At the MS2 level, Hf₂NTe (Pmm2) shows a volume of 17 Å³ per atom.